Computed values

PET-OMAD-S (machine-learned potential) predicts that monoclinic TaNbO5 (space group Pm) (under biaxial strain of +1.2% in the (001) plane) has a lowest optical-branch frequency at the BZ center (negative for an imaginary mode) of -244.2 cm-1.
DFT-PBE gives orthorhombic CeAu4Si2 (space group Cmmm) (under biaxial strain of -1.5% in the (100) plane) a longest Si bond length in the first coordination shell of 2.535 Å and a relative change in the (100) interplanar spacing of 1.594 %.
DFT-PBE predicts that Mo2TiN3 (space group P2/m) has a density of states within about 0.4 eV of the Fermi energy of 0.648 states/eV per atom.
DFT (LDA) gives hcp Zr (under biaxial strain of -2.4% in the (0001) plane) a density of states within about 0.2 eV of the Fermi energy of 1.081 states/eV per atom, a mean Fermi speed of 3.481 10⁵ m/s and a ⟨σ∥⟩ (tension positive) of -3.025 GPa.